Calculated properties

formula  functional  energy barrier for the surface reaction from the adsorbed initial state [eV]
the reaction AlCl4* → AlCl3* + Cl* on Al/Cu-terminated θ-CuAl2(101)  RPBE//rev-vdW-DF2  0.30